With transition-state theory on rev-vdW-DF2//r2SCAN+rVV10, we obtain for the reaction O-SnMe3* + H2O → O-SnMe2(OH)* + CH4 (co-reactant's ligand exchange; following O-H* + SnMe4 → O-SnMe3* + CH4; the grafted Sn is bonded to one O of the surface) on α-cristobalite SiO2(101) with 4.9 single silanols per nm² (1.63 nm² cell) (remark: r2SCAN+rVV10 missed its lab check on barriers) a lg(r/s⁻¹) per vacant site for reaction from the gas phase at 100 °C and 1 Torr of -8.3, a lg(r/s⁻¹) per vacant site for reaction from the gas phase at 200 °C and 1 Torr of -6.1, a lg(r/s⁻¹) per vacant site for reaction from the gas phase at 300 °C and 1 Torr of -4.7, a lg(r/s⁻¹) per vacant site for reaction from the gas phase at 400 °C and 1 Torr of -3.6, a log10(k/s⁻¹) from the adsorbed state at 100 °C of -5.6 and a log10(k/s⁻¹) from the adsorbed state at 200 °C of -1.6.